Al3InN4 (space group No. 8), neutral Al monovacancy (VAl) (site 2 of 3), 32-atom host supercell
functional: PBEsol
remark: doubtful: the moment doesn't fit the electron count, so bands are partly filled on this k-mesh
theoretical largest Eg near the Fermi energy: 1.279 eV
theoretical energy gap between occupied and unoccupied states: 0.000 eV

GeO4Si (space group No. 109), Ga at the Ge position (GaGe), site fraction 1/6
functional: PBE
theoretical largest Eg near the Fermi energy: 2.999 eV
theoretical energy gap between occupied and unoccupied states: 0.000 eV

NaNbS2 (space group No. 194)
functional: HSE06@PBE
theoretical largest Eg near the Fermi energy: 1.018 eV
theoretical energy gap between occupied and unoccupied states: 1.018 eV

S3Sc4Se3, neutral S monovacancy (VS) (3-fold site) in a sheet, 20-atom host supercell
functional: r2SCAN
theoretical largest Eg near the Fermi energy: 1.187 eV
theoretical energy gap between occupied and unoccupied states: 0.000 eV